We ran r2SCAN+rVV10 on the reaction H2S(g) → SH* + H* (dissociative adsorption) at the two atoms of one dimer (bare As and bare As) on GaAs (001) (clean, c(4x4) beta reconstruction) (middle dimer in its block, cell area 1.28 nm²) and found that its S-As internuclear distance across the new bond in the optimized product structure is 2.35 angstrom and its H-As internuclear distance across the new bond in the optimized product structure is 1.51 angstrom.